DFT results

Formula	Symmetry	Case	Method	Energy relative to the Pm ordering with 45% unlike pairs [meV atom⁻¹]
W4S5Se3	Pm	Pm order with 40% unlike pairs	MACE-MPA-0+D3(BJ) (machine-learned potential)	-0.362